First-principles data

At the HISS level, Cl on an O dangling-bond site (one Si backbond) near the interface of a-SiO2 on a MoS2 monolayer (within non-crystalline SiO2, 0.5 Å from interface no. 1) (remark: one site in one model; shallow levels aren't counted) shows a charge state stable throughout the bandgap of single-layer MoS2 of 0.00 e.